r²SCAN+rVV10 with HSE06 band edges run on P6/mmm YCo5(10-10) on R-3 CaPdF6(01-12) (remark: this method failed a lab check: a barrier's change between two metals on one substrate) finished: n-type Schottky barrier height = 1.06 eV, p-type Schottky barrier height = 3.38 eV
r²SCAN with HSE06 band edges run on Sb on a SiGe(110) substrate finished: n-type Schottky barrier height = 0.630 eV, p-type Schottky barrier height = 0.404 eV
r²SCAN+rVV10 with HSE06 band edges run on Pm-3m PrCd(100)/P-3m1 SrMg₂As₂(0001) stack, lattice match 2 (remark: this method failed a lab check: a barrier's change between two metals on one substrate; 4f levels left out) finished: n-type Schottky barrier height = 0.114 eV, p-type Schottky barrier height = 1.74 eV
r²SCAN+rVV10 with HSE06 band edges run on P6₃/mmc Mg(0001)/C2/m CuNbO₃(021) stack (remark: this method failed a lab check: a barrier's change between two metals on one substrate) finished: n-type Schottky barrier height = 0.229 eV, p-type Schottky barrier height = 2.01 eV
r²SCAN+rVV10 with HSE06 band edges run on Pnma TiSi(001)/P4/ncc Sr₃SiO₅(101) stack (remark: this method failed a lab check: a barrier's change between two metals on one substrate) finished: n-type Schottky barrier height = 1.78 eV, p-type Schottky barrier height = 3.83 eV
r²SCAN+rVV10 with HSE06 band edges run on Fm-3m Al(111)/R-3m CsICl₂(0001) stack, lattice match 4 (remark: this method failed a lab check: a barrier's change between two metals on one substrate) finished: n-type Schottky barrier height = 1.58 eV, p-type Schottky barrier height = 1.63 eV
r²SCAN with HSE06 band edges run on TiN on a ZnSe(001) substrate (remark: this method failed a lab check: a barrier's change between two contacts on one III–V crystal; this method failed a lab check: a barrier's change between two nitrides or other such compounds on Si or Ge) finished: n-type Schottky barrier height = 1.02 eV, p-type Schottky barrier height = 1.27 eV
r²SCAN+rVV10 with HSE06 band edges run on Fm-3m Au(100)/I-42d AgGaS₂(101) stack (remark: this method failed a lab check: a barrier's change between two metals on one substrate) finished: n-type Schottky barrier height = 0.915 eV, p-type Schottky barrier height = 1.36 eV
r²SCAN+rVV10 with HSE06 band edges run on P6/mmm NbB₂(10-11)/Ia-3 Lu₂O₃(110) stack (remark: this method failed a lab check: a barrier's change between two metals on one substrate) finished: n-type Schottky barrier height = 2.03 eV, p-type Schottky barrier height = 3.69 eV
r²SCAN+rVV10 with HSE06 band edges run on monolayer WSi2N4 on Ir(111) (remark: this method failed a lab check: a barrier's change between two contacts, against spectra) finished: n-type Schottky barrier height = 1.81 eV, p-type Schottky barrier height = 0.889 eV
r²SCAN+rVV10 with HSE06 band edges run on P213 CoSi(100) on Fm-3m LaP(100) (remark: this method failed a lab check: a barrier's change between two metals on one substrate) finished: n-type Schottky barrier height = -0.360 eV, p-type Schottky barrier height = 0.434 eV
r²SCAN+rVV10 with HSE06 band edges run on Cmcm NiB(010)/P4₂/nmc ZrO₂(001) stack (remark: this method failed a lab check: a barrier's change between two metals on one substrate) finished: n-type Schottky barrier height = 1.59 eV, p-type Schottky barrier height = 4.10 eV
r²SCAN+rVV10 with HSE06 band edges run on Fm-3m Pd(110)/I4/mmm La₂O₂Te(103) stack, lattice match 2 (remark: this method failed a lab check: a barrier's change between two metals on one substrate) finished: n-type Schottky barrier height = 1.98 eV, p-type Schottky barrier height = 0.633 eV
r²SCAN+rVV10 with HSE06 band edges run on Pm-3m ZrIr₃(110)/I4/mmm Bi₂O₂Se(103) stack (remark: this method failed a lab check: a barrier's change between two metals on one substrate) finished: n-type Schottky barrier height = -0.222 eV, p-type Schottky barrier height = 1.17 eV
r²SCAN+rVV10 with HSE06 band edges run on P4₂/mnm IrO₂(100)/P-4m2 AlInP₂(100) [zincblende (110)] stack, lattice match 2 (remark: this method failed a lab check: a barrier's change between two metals on one substrate) finished: n-type Schottky barrier height = 1.64 eV, p-type Schottky barrier height = 0.546 eV
r²SCAN+rVV10 with HSE06 band edges run on I4/mcm Ta₅Si₃(101)/P3₁21 AlPO₄(10-10) stack (remark: this method failed a lab check: a barrier's change between two metals on one substrate) finished: n-type Schottky barrier height = 0.702 eV, p-type Schottky barrier height = 7.14 eV
r²SCAN with HSE06 band edges run on Ta on GaSb(110) (remark: this method failed a lab check: a barrier's change between two contacts on one III–V crystal; this method failed a lab check: a barrier's change between two nitrides or other such compounds on Si or Ge) finished: n-type Schottky barrier height = 0.332 eV, p-type Schottky barrier height = 0.205 eV
r²SCAN+rVV10 with HSE06 band edges run on P6₃/mmc Ti(0001)/C2/c CaGa₄O₇(110) stack, lattice match 2 (remark: this method failed a lab check: a barrier's change between two metals on one substrate) finished: n-type Schottky barrier height = 0.0783 eV, p-type Schottky barrier height = 4.41 eV
r²SCAN+rVV10 with HSE06 band edges run on P-31c Ti₆O(0001)/Fm-3m K₂S(111) stack (remark: this method failed a lab check: a barrier's change between two metals on one substrate) finished: n-type Schottky barrier height = -0.103 eV, p-type Schottky barrier height = 3.46 eV
r²SCAN+rVV10 with HSE06 band edges run on Pm-3m HoMg(110)/Pnma Sb₂S₃(101) stack, lattice match 2 (remark: this method failed a lab check: a barrier's change between two metals on one substrate; 4f levels left out) finished: n-type Schottky barrier height = 1.03 eV, p-type Schottky barrier height = 0.759 eV
r²SCAN+rVV10 with HSE06 band edges run on P6₃/mmc VP(10-10)/Fm-3m SrTe(100) stack (remark: this method failed a lab check: a barrier's change between two metals on one substrate) finished: n-type Schottky barrier height = 1.58 eV, p-type Schottky barrier height = 0.622 eV
r²SCAN+rVV10 with HSE06 band edges run on P6₃/mmc Hf₂S(0001)/R3m InSe(0001) stack (remark: this method failed a lab check: a barrier's change between two metals on one substrate) finished: n-type Schottky barrier height = 0.892 eV, p-type Schottky barrier height = 0.232 eV
r²SCAN+rVV10 with HSE06 band edges run on Pm-3n Nb₃Ge(100)/P-42₁m BaSe₃(001) stack (remark: this method failed a lab check: a barrier's change between two metals on one substrate) finished: n-type Schottky barrier height = 1.41 eV, p-type Schottky barrier height = 0.449 eV
r²SCAN+rVV10 with HSE06 band edges run on P-3m1 TiTe₂(0001)/I4₁/a NbO₂(101) stack (remark: this method failed a lab check: a barrier's change between two metals on one substrate) finished: n-type Schottky barrier height = 0.313 eV, p-type Schottky barrier height = 1.20 eV
r²SCAN+rVV10 with HSE06 band edges run on Fm-3m Ni(110)/Pbcn CaB₂O₄(001) stack (remark: this method failed a lab check: a barrier's change between two metals on one substrate) finished: n-type Schottky barrier height = 3.08 eV, p-type Schottky barrier height = 4.14 eV
r²SCAN+rVV10 with HSE06 band edges run on Fm-3m ScS(100)/P-1 HfZrO₄(001) [baddeleyite (001)] stack (remark: this method failed a lab check: a barrier's change between two metals on one substrate) finished: n-type Schottky barrier height = 0.388 eV, p-type Schottky barrier height = 4.98 eV
r²SCAN with HSE06 band edges run on Au on a Si(111) substrate finished: n-type Schottky barrier height = 0.796 eV, p-type Schottky barrier height = 0.323 eV [observed: Au on Si: Schottky barrier for electrons = 0.79 eV (n-type, approximate typical value), Schottky barrier for holes = 0.35 eV (p-type, etched surface)]
r²SCAN+rVV10 with HSE06 band edges run on P6₃/mmc Zr(0001)/R-3m GaGeTe(0001) stack, lattice match 2 (remark: this method failed a lab check: a barrier's change between two metals on one substrate) finished: n-type Schottky barrier height = 0.639 eV, p-type Schottky barrier height = 0.165 eV
r²SCAN+rVV10 with HSE06 band edges run on Im-3m Ta(110)/Cmc2₁ BaMgF₄(010) stack (remark: this method failed a lab check: a barrier's change between two metals on one substrate) finished: n-type Schottky barrier height = 2.16 eV, p-type Schottky barrier height = 7.31 eV
r²SCAN+rVV10 with HSE06 band edges run on Nb(110) deposited on baddeleyite-structured ZrO₂(001) finished: n-type Schottky barrier height = 1.03 eV
r²SCAN with HSE06 band edges run on Sn on BP(110) (remark: this method failed a lab check: a barrier's change between two contacts on one III–V crystal; this method failed a lab check: a barrier's change between two nitrides or other such compounds on Si or Ge) finished: n-type Schottky barrier height = 1.50 eV, p-type Schottky barrier height = 0.443 eV
r²SCAN+rVV10 with HSE06 band edges run on Pm-3m PdCu3(100) on Pmc21 ScAlN2(010) [wurtzite (10-10)] (remark: this method failed a lab check: a barrier's change between two metals on one substrate) finished: n-type Schottky barrier height = 2.53 eV, p-type Schottky barrier height = 1.68 eV